Simulation summary

* NaNpH2Cl8 (space group P-1): r2SCAN+rVV10 absolute value of the nuclear quadrupole coupling constant of hydrogen 0.165 MHz, H NQR frequency ν_NQR (highest line) 0.124 MHz